{"formula": "monoclinic gallium sesquioxide", "case": "vacancy–Ca complex (V(Ga)–Ca(Ga)), charge -1, spin 1/2, on the Ga site with 4 O at a mean 1.84 Å and the Ga site with 6 O at a mean 2.00 Å, about C1 symmetry, nucleus: Ga with 4 O at 1.83 to 1.85 Å, 3.96 Å from the atom with the most spin", "xc": "DD-PBE0 on HSE06 geometries", "remark": "the isotropic part lacks core polarization", "isotropic ⁶⁹Ga hyperfine coupling a [MHz]": 4.40, "axial ⁶⁹Ga hyperfine coupling b (A∥ = a + 2b) [MHz]": 0.95}
{"formula": "dissociation of HCN* into CH* and N* on the Si-terminated TaSi2(10-12) surface precovered with 7.9 Si atoms/nm²", "case": "A = 1.53 nm²", "xc": "r²SCAN+rVV10//rev-vdW-DF2", "remark": "the same calculation in rev-vdW-DF2 missed its lab check on clean surfaces' barriers", "activation barrier from the adsorbed reactant [eV]": 1.02, "energy of the transition state relative to the gas-phase reactant [eV]": -0.67, "energy of the transition state less that on the clean surface, both relative to the gas [eV]": 0.63}
{"formula": "α-aluminum(III) oxide", "sg": "R-3c", "case": "La–Ge complex (La(Al)–Ge(Al)), charge +2, spin 1/2, about C1 symmetry, nucleus: Al with 6 O at 1.78 to 2.03 Å, 1.99 Å from the atom with the most spin", "xc": "PBEsol on HSE06 geometries", "remark": "the isotropic part lacks core polarization", "isotropic ²⁷Al hyperfine coupling a [MHz]": -10.9, "axial ²⁷Al hyperfine coupling b (A∥ = a + 2b) [MHz]": 0.63}
{"formula": "α-cristobalite SiO2(101) surface with 4.9 single silanol groups per nm²", "case": "band of the O-H stretch of hydrogen-bonded OH bonded to Hf (one mode per cell) at the reacting site after the step O-Hf(C5H5)2Cl* + H2O → O-Hf(C5H5)2(OH)* + HCl (earlier: HfCp2Cl2 binds at O-H and loses Cl as HCl), simulation cell of 1.6 nm²", "xc": "GGA-PBEsol", "remark": "another conformer than in r2SCAN+rVV10; the product may have lower forms", "mean length of the stretching bonds [Å]": 0.981}
{"formula": "bare (111) face of Cu2O", "case": "C atom (bonded to O and Mo, and to Cu of the surface) of intact adsorbed Mo(CO)6, adsorbed at a surface density of 0.81 × 10¹⁴ per cm²", "xc": "HSE06 ΔSCF on r²SCAN+rVV10 geometries", "remark": "its lab check passed, but had no case like this; another termination may be more stable; the surface is metastable, as it has a lower form; partly dissociated, with a bond stretched by over 18%; includes a rearrangement of the slab; a bond of the surface opens; less sure, as electrons probably drifted into a level that the hole pulls down", "core-level C 1s binding energy (from the vacuum level of the adsorbate-free surface, calibrated to one measured line) [eV]": 292.24}
{"formula": "fourth transition state in the aqueous cleavage of the Sc-O bond of ScCl2(H2O)-OSc(OH)2(H2O) (a cluster model of Sc2O3) by HF2⁻", "case": "3 further explicit waters, etchant at 1 mol/L, a path on which the metal first binds the new group; at this point: Sc-O breaks", "xc": "B3LYP-D4/C-PCM", "Sc-O distance (bond to the leaving group) [Å]": 3.246, "magnitude of the imaginary frequency [cm-1]": 89}
{"formula": "initially bare SrO-terminated tetragonal SrTiO3(001) surface with 2 Cl in place of each of 0.8 O per nm²", "case": "cell area 1.21 nm²", "xc": "rev-vdW-DF2//r²SCAN+rVV10", "shift of the vacuum level from the unmodified surface (against the potential deep in the slab) [eV]": 1.52}
{"formula": "bare ruthenium (0001) substrate", "case": "band of the C-H stretch of CH2 bonded to C and two Ru (the lower in wavenumber of 2 such; 2 modes per cell) at the reacting site after the step Et* → CH2=CH2* + H* (earlier: Et is adsorbed alone), simulation cell of 1.0 nm²", "xc": "r²SCAN+rVV10", "remark": "not checked against measurements; the product may have lower forms", "infrared intensity (per cell, field normal to the surface) [km/mol]": 0.7}
{"formula": "amorphous 2:1:2 indium-gallium-zinc oxide", "case": "In atom (bonded to 4 O; to 5 O without the defect; 1.90 Å from the defect) at an O vacancy (charge 0; the missing O was bonded to 2 In and 1 Zn; nearest metals In at 1.7 Å, In at 1.9 Å, Zn at 2.0 Å, Zn at 2.9 Å and Ga at 3.6 Å)", "xc": "r²SCAN", "remark": "such values missed their lab check, which had only other elements; a learned potential made the glass", "quadrupole coupling C_Q of ¹¹⁵In [MHz]": -191, "field-gradient asymmetry η": 0.88}
{"formula": "GaAlSb2", "sg": "P-4m2", "case": "Na on Al's site, an ordered alloy", "xc": "DD-RSH-CAM", "remark": "spin-orbit coupling matters here, and is left out; may be too deep", "transition level above valence band (0/-1) [eV]": 0.23, "transition level below conduction band (0/-1) [eV]": 0.93, "transition level above valence band (-1/-2) [eV]": 0.57, "transition level below conduction band (-1/-2) [eV]": 0.60}
{"formula": "tetragonal rutile tin(IV) oxide", "case": "Mn replacing Sn, charge 0, spin 3/2, about D2h symmetry, nucleus: O with 1 Mn at 1.94 Å and 2 Sn at 2.08 to 2.09 Å, 1.94 Å from the atom with the most spin, mean of 4 alike", "xc": "HSE", "isotropic ¹⁷O hyperfine coupling a [MHz]": 1.08, "axial ¹⁷O hyperfine coupling b (A∥ = a + 2b) [MHz]": 3.51, "quadrupole coupling eQVzz/h of ¹⁷O [MHz]": 7.17, "field-gradient asymmetry η": 0.36, "net spin on the atom (in its Voronoi cell) [electrons]": -0.013, "net s spin on the atom (in its PAW sphere) [electrons]": -0.001}
{"formula": "amorphous In2O3", "case": "In atom (with a share of the trapped electrons; neighbours O at 2.11, 2.12, 2.15 and 2.35 Å; nearest metal In at 3.05 Å; 4.42 Å from the defect) at interstitial H (charge -1; as a hydroxyl; nearest metals In at 2.6 Å, In at 2.7 Å, In at 2.8 Å, In at 2.8 Å and In at 2.9 Å)", "xc": "r²SCAN", "remark": "not checked against measurements; a learned potential made the glass; metals trap two of the electrons, and in HSE06 such forms are almost never as stable as charge +1; includes a lasting rearrangement of the glass; without the cell's charged background, about 0.2 eV higher per unit of positive charge; with the core hole its sign may differ", "initial-state In 1s binding-energy shift (relative to its element's mean in the defect-free film) [eV]": 0.49, "initial-state In 1s binding-energy shift (relative to the same atom without the defect) [eV]": 0.66}
{"formula": "P at the Si site with added H near the interface of a HfO2/SiO2 bilayer on Si0.75Ge0.25(001) strained to match Si", "case": "2.1 Å into Si0.75Ge0.25 from interface 1 (top (001) face of Si0.75Ge0.25, in contact with SiO2)", "xc": "r²SCAN", "remark": "one site in one model; this method missed its lab check", "Si-H bond length (charge state 0) [Å]": 1.482, "harmonic Si-H stretch wavenumber (charge state 0) [cm-1]": 2223, "anharmonic Si-H stretch wavenumber (charge state 0) [cm-1]": 2159, "harmonic Si-D stretch wavenumber (charge state 0) [cm-1]": 1599, "anharmonic Si-D stretch wavenumber (charge state 0) [cm-1]": 1566}
{"formula": "monoclinic HfO2", "sg": "P21/c", "case": "C on O's site next to Sn on Hf's site, charge -1, spin 1/2, on the O site with 4 Hf at a mean 2.20 Å, about C1 symmetry, nucleus: O with 4 Hf at 2.14 to 2.23 Å, 2.73 Å from the atom with the most spin", "xc": "PBEsol on HSE06 geometries", "remark": "this charge is never the stable one", "isotropic ¹⁷O hyperfine coupling a [MHz]": -5.51, "axial ¹⁷O hyperfine coupling b (A∥ = a + 2b) [MHz]": -4.49, "quadrupole coupling eQVzz/h of ¹⁷O [MHz]": -0.72, "net spin on the atom (in its Voronoi cell) [electrons]": 0.029}
{"formula": "an extra Ti atom in organosilicate glass (SiCOH) with CH2 as a quarter of its bridges", "case": "charge +1, mean over cells' lowest sites", "xc": "r²SCAN", "remark": "this method missed its lab check; the glass is a bond-switching model", "distance from Ti to its nearest atom [Å]": 1.74}
{"formula": "the aqueous cleavage of the B-O bond of B(OH)F-OSi(OH)3 (a cluster model of borosilicate glass) by H3PO4 with H3O⁺", "case": "3 further explicit waters, etchant at 1 mol/L, its parts already together, associative path", "xc": "r²SCAN-D4/SMD//B3LYP-D4", "remark": "this method missed its lab check; the change with temperature is unreliable", "log10 of the Eyring rate per bond in s⁻¹ (80 °C, 1 mol/L of preassociated etchant)": 3.7, "log10 of the Eyring rate per bond in s⁻¹ (160 °C, 1 mol/L of preassociated etchant)": 3.5}
{"formula": "Si0.5Ge0.5(100)-(2×1), with one Cl on each dimer atom", "case": "etch step (*Si)SiCl3 + H(g) → *Si• + SiHCl3(g) (H• breaking the last Si-Si back bond; once the site has reacted with 2 Cl2), at a site where one Si atom starts bonded to Cl at 2.05, Cl at 2.06, Cl at 2.06, Si at 2.46 Å, 1.22 nm² cell", "xc": "r²SCAN+rVV10", "remark": "includes the strain of a crowded layer; one random arrangement of the alloy", "zero-point correction to the adsorption energy before reaction [eV]": 0.03, "zero-point correction to the reaction energy (from the separated reactants to the separated products) [eV]": 0.20}
{"formula": "the gas-phase protolysis SiF3I + HI → SiF2I2 + HF", "xc": "PBE0-D3(BJ)//ωB97X-D3(BJ)", "remark": "the same calculation in ωB97M-V missed its lab check on activation energies", "activation enthalpy at 298 K (from separated reactants, singlet path) [kJ/mol]": 159.5}
{"formula": "GeO2 on Ge(001)", "case": "Ge atom (bonded to 2 O at 1.76 to 1.98 Å and 2 Ge at 2.42 to 2.45 Å; 2.4 Å from the defect's centre; 1.0 Å into the Ge from the interface) at interstitial H (charge +1; 1.0 Å into the amorphous GeO2 from the interface) in a stack", "xc": "HSE06 ΔSCF", "remark": "atoms' shifts narrowly missed their lab check; one small model of the interface", "core-level Ge 2p binding-energy shift (relative to the mean line inside the Ge without the defect) [eV]": 1.58}
{"formula": "amorphous 5:1:3 indium-gallium-zinc oxide", "case": "In atom (bonded to 5 O; 3.86 Å from the defect) at an O vacancy (charge +2; the missing O was bonded to 2 In and 1 Ga; nearest metals In at 1.4 Å, In at 2.5 Å, Zn at 2.9 Å, Ga at 3.0 Å and Zn at 3.3 Å)", "xc": "r²SCAN", "remark": "not checked against measurements; a learned potential made the glass; includes a lasting rearrangement of the glass; without the cell's charged background, about 0.2 eV higher per unit of positive charge; with the core hole its sign may differ", "initial-state In 1s binding-energy shift (relative to its element's mean in the defect-free film) [eV]": -0.46, "initial-state In 1s binding-energy shift (relative to the same atom without the defect) [eV]": -0.20}
{"formula": "the reaction SiCl4* → SiCl3* + Cl* on Si-terminated NiSi2(111) precovered with 15.6 Ni per nm²", "case": "1.15 nm² cell", "xc": "rev-vdW-DF2", "remark": "this method missed its lab check on clean surfaces' barriers; DFT didn't follow the whole path", "activation barrier from the adsorbed reactant [eV]": 0.30, "reverse activation barrier from the separately adsorbed products [eV]": 1.35, "energy of the transition state relative to the gas-phase reactant [eV]": -0.57}
{"formula": "diamond cubic Si", "sg": "Fd-3m", "case": "In on Si's site next to interstitial Ni, net spin 1 μB at charge 0 and 0 μB at charge -1, in a metastable form at charge 0", "xc": "HISS", "remark": "the carrier changes its orbital on the way; one vibration describes it poorly; from an extrapolated curve; such barriers missed their lab check, and real ones can be far lower", "classical capture barrier from the configuration-coordinate curves (hole capture at charge -1) [eV]": 0.01}
{"formula": "GaN(0001) with Cl:Ga(top) = 3:4", "case": "reaction Ga* + Cl* + HI(g) → GaI* + HCl(g) at a top Ga atom (originally bonded to 3 N and 2 Cl), cell area 1.05 nm²", "xc": "HSE06-D3(BJ)//r²SCAN+rVV10", "remark": "not checked against measurements; the polar slab has an unscreened field", "reaction energy of the ligand's uptake [eV]": -0.38}
{"formula": "bare Pd(111) slab", "case": "C atom (bonded to 2 H and 2 C; one of 2 alike) of intact adsorbed Ru(EtCp)2, adsorbed at a surface density of 0.95 × 10¹⁴ per cm²", "xc": "r²SCAN ΔSCF on r²SCAN+rVV10 geometries", "remark": "its lab check passed, but had no case like this; partly dissociated, with a bond stretched by over 18%", "core-level C 1s binding energy (from the Fermi level, calibrated to one measured line) [eV]": 284.56}